r²SCAN+rVV10 gives B2H6 adsorbed on hydroxylated β-Ga2O3(010), with 5.8 terminal OH and 5.8 bridging OH per nm² (coverage 0.73 per nm², intact) (remark: not checked against measurements) an electronic adsorption energy ΔE_ads, exothermic negative of -0.44 eV. r2SCAN gives the H-P pair (interstitial H and P on Mo's site) in Mo [Im-3m] (108-site supercell, 4.21 Å apart, sharing 1 host neighbour, H beside 4 Mo) a P off-site displacement of 0.02 angstrom.